DFT results

PBE+D3(BJ) predicts that copper-site zinc ($\mathrm{Zn_{Cu}}$) in lautite (AsCuS) (25% Zn-doped) has an electronic DOS in a window of about ±0.4 eV centered on the Fermi energy of 0.121 states/eV per atom.